Calculated properties

the gas-phase dissociative ionization e⁻ + CF3CHFCHF2 → CF3CHF + CHF2⁺ + 2 e⁻, parent molecule: 1,1,1,2,3,3-hexafluoropropane by B2GP-PLYP-D3(BJ)//ωB97X-D3(BJ) (remark: this method's mean absolute error is over its lab check's limit) -> minimum energy thermochemically required for the reaction at 0 K 12.49 eV
the gas-phase ion-pair formation e⁻ + Ru(C6H6) → Ru⁻ + C6H6⁺ + e⁻ by PBE0-D3(BJ)//ωB97X-D3(BJ) (remark: not checked against measurements; an atom's spin-orbit lowering may be too small) -> minimum energy thermochemically required for the reaction at 0 K 10.05 eV
gas-phase dissociative ionization e⁻ + SnEt2Cl → SnEt2 + Cl⁺ + 2 e⁻ by B2GP-PLYP-D3(BJ)//ωB97X-D3(BJ) (remark: not checked against measurements) -> minimum energy thermochemically required for the reaction at 0 K 15.92 eV
CCl2⁺ formation from an isolated C2Cl4 molecule (e⁻ + C2Cl4 → CCl2 + CCl2⁺ + 2e⁻), parent molecule: tetrachloroethylene by PBE0-D3(BJ)//ωB97X-D3(BJ) -> minimum energy thermochemically required for the reaction at 0 K 14.07 eV
gas-phase dissociative ionization e⁻ + MoCpMe2 → MoCpMe⁺ + CH3 + 2 e⁻ by PBE0-D3(BJ)//ωB97X-D3(BJ) (remark: not checked against measurements; a ground state's spin is unsure) -> minimum energy thermochemically required for the reaction at 0 K 8.39 eV
gas-phase dissociative ionization e⁻ + MoCp2 → MoCp + Cp⁺ + 2 e⁻ by ωB97M-V//ωB97X-D3(BJ) (remark: not checked against measurements) -> minimum energy thermochemically required for the reaction at 0 K 13.75 eV
polar dissociation of an isolated AlFCl2 molecule to AlFCl⁺ and Cl⁻ by electron impact by B2GP-PLYP-D3(BJ)//ωB97X-D3(BJ) (remark: not checked against measurements) -> minimum energy thermochemically required for the reaction at 0 K 9.59 eV
the gas-phase dissociative electron attachment e⁻ + Ni(acac) → Ni + acac⁻, acac: acetylacetonato by r2SCAN-D4//ωB97X-D3(BJ) (remark: not checked against measurements; an electronic state is unsure) -> minimum energy thermochemically required for the reaction at 0 K 1.41 eV
gas-phase dissociative electron attachment e⁻ + ZnCl2(PMe3) → ZnCl(PMe3)⁻ (as loosely held pieces) + Cl by ωB97M-V//ωB97X-D3(BJ) (remark: not checked against measurements) -> minimum energy thermochemically required for the reaction at 0 K 2.98 eV
O⁻ production by DEA to gas-phase MnOBr with MnBr as the neutral fragment by B2GP-PLYP-D3(BJ)//ωB97X-D3(BJ) (remark: not checked against measurements) -> minimum energy thermochemically required for the reaction at 0 K 2.38 eV
gas-phase ion-pair formation e⁻ + TiH(NHMe)3 → TiH(NHMe)2⁻ + NHMe⁺ (rearranged) + e⁻ by PBE0-D3(BJ)//ωB97X-D3(BJ) (remark: not checked against measurements) -> minimum energy thermochemically required for the reaction at 0 K 9.37 eV
the gas-phase dissociative electron attachment e⁻ + tBuOH → (CH3)2COH⁻ + CH3, parent molecule: tert-butanol by CCSD(T)//ωB97X-D3(BJ) (remark: not checked against measurements) -> minimum energy thermochemically required for the reaction at 0 K 3.64 eV
the gas-phase dissociative ionization e⁻ + SiCl2(AsH3) → SiCl(AsH3)⁺ + Cl + 2 e⁻ by PBE0-D3(BJ)//ωB97X-D3(BJ) (remark: not checked against measurements) -> minimum energy thermochemically required for the reaction at 0 K 10.81 eV
gas-phase dissociative electron attachment e⁻ + AsCl2(OtBu) → AsCl(OtBu)⁻ + Cl by r2SCAN-D4//ωB97X-D3(BJ) (remark: not checked against measurements) -> minimum energy thermochemically required for the reaction at 0 K 2.06 eV
the gas-phase dissociative ionization e⁻ + GeHFCl → GeHCl⁺ + F + 2 e⁻ by B2GP-PLYP-D3(BJ)//ωB97X-D3(BJ) (remark: not checked against measurements) -> minimum energy thermochemically required for the reaction at 0 K 13.14 eV
gas-phase ion-pair formation e⁻ + iPr-amd → (CH3)2CHNCNCH(CH3)2⁺ + CH3⁻ + e⁻, parent molecule: the neutral radical of the N,N'-diisopropylacetamidinato ligand by r2SCAN-D4//ωB97X-D3(BJ) (remark: not checked against measurements) -> minimum energy thermochemically required for the reaction at 0 K 9.17 eV
gas-phase DI channel e⁻ + CoOF2 → 2e⁻ + CoF2⁺ + O by r2SCAN-D4//ωB97X-D3(BJ) (remark: not checked against measurements) -> minimum energy thermochemically required for the reaction at 0 K 13.55 eV
gas-phase dissociative ionization e⁻ + GeMe3(CF3) → GeMe2(CF3)⁺ + CH3 + 2 e⁻ by PBE0-D3(BJ)//ωB97X-D3(BJ) (remark: not checked against measurements) -> minimum energy thermochemically required for the reaction at 0 K 10.59 eV
gas-phase dissociative electron attachment e⁻ + Hf(vinyl)(OMe)3 → Hf(OMe)3⁻ + C2H3 by r2SCAN-D4//ωB97X-D3(BJ) (remark: not checked against measurements) -> minimum energy thermochemically required for the reaction at 0 K 3.25 eV
SiFBrI + F⁺ + 2e⁻ channel in the electron ionization of gas-phase SiF2BrI by ωB97M-V//ωB97X-D3(BJ) (remark: not checked against measurements) -> minimum energy thermochemically required for the reaction at 0 K 23.98 eV
reaction IrCl2(NH2)(g) + e⁻ → IrCl2⁻(g) + NH2⁺(g) + e⁻ by r2SCAN-D4//ωB97X-D3(BJ) (remark: not checked against measurements) -> minimum energy thermochemically required for the reaction at 0 K 10.88 eV
gas-phase dissociative electron attachment e⁻ + SnMe2F → SnMeF + CH3⁻ by CCSD(T)//ωB97X-D3(BJ) (remark: not checked against measurements) -> minimum energy thermochemically required for the reaction at 0 K 1.22 eV
ionizing electron–TiCl(NH2) collision in the gas phase that yields the TiCl cation, a neutral NH2 fragment and 2 free electrons by PBE0-D3(BJ)//ωB97X-D3(BJ) (remark: not checked against measurements) -> minimum energy thermochemically required for the reaction at 0 K 10.98 eV
the gas-phase ion-pair formation e⁻ + GaMe2(NMe3) → GaMe(NMe3)⁺ + CH3⁻ + e⁻ by PBE0-D3(BJ)//ωB97X-D3(BJ) (remark: not checked against measurements) -> minimum energy thermochemically required for the reaction at 0 K 8.03 eV
gas-phase dissociative ionization e⁻ + FeCpCl(CO) → FeCpCl + CO⁺ + 2 e⁻ by B2GP-PLYP-D3(BJ)//ωB97X-D3(BJ) (remark: not checked against measurements; a ground state's spin is unsure) -> minimum energy thermochemically required for the reaction at 0 K 14.34 eV
dissociative electron attachment to gas-phase SrBr yielding Br⁻ and Sr by r2SCAN-D4//ωB97X-D3(BJ) (remark: not checked against measurements) -> minimum energy thermochemically required for the reaction at 0 K 0.70 eV
gas-phase dissociative electron attachment e⁻ + SeH(NHMe) → Se(NHMe) + H⁻ by r2SCAN-D4//ωB97X-D3(BJ) (remark: not checked against measurements) -> minimum energy thermochemically required for the reaction at 0 K 1.98 eV
the gas-phase dissociative ionization e⁻ + WCl3Br → WCl2Br⁺ + Cl + 2 e⁻ by ωB97M-V//ωB97X-D3(BJ) (remark: not checked against measurements; a ground state's spin is unsure) -> minimum energy thermochemically required for the reaction at 0 K 12.04 eV
gas-phase DI channel e⁻ + NiHCl → 2e⁻ + NiH⁺ + Cl by PBE0-D3(BJ)//ωB97X-D3(BJ) (remark: not checked against measurements) -> minimum energy thermochemically required for the reaction at 0 K 11.97 eV
electron-induced dipolar dissociation (DD) of an isolated GeH molecule into Ge⁺ and H⁻ by PBE0-D3(BJ)//ωB97X-D3(BJ) (remark: not checked against measurements) -> minimum energy thermochemically required for the reaction at 0 K 9.98 eV
dissociative electron attachment to gas-phase Ge(SH)4 forming SH⁻ and Ge(SH)3 by PBE0-D3(BJ)//ωB97X-D3(BJ) (remark: not checked against measurements) -> minimum energy thermochemically required for the reaction at 0 K 0.83 eV
gas-phase DI channel e⁻ + TiHF → 2e⁻ + TiH⁺ + F by r2SCAN-D4//ωB97X-D3(BJ) (remark: not checked against measurements) -> minimum energy thermochemically required for the reaction at 0 K 13.17 eV